{"formula": "m-zirconium dioxide", "case": "Cl–H complex (Cl_O–H_i), charge -1, at a 3-fold site of O, C1 symmetry, local vibrational mode: the 2nd highest of 3", "xc": "r²SCAN", "H→D isotope shift of the defect's harmonic vibrational frequency [1/cm]": -315.2, "ν(H)/ν(D) (harmonic, H → D at the defect)": 1.382}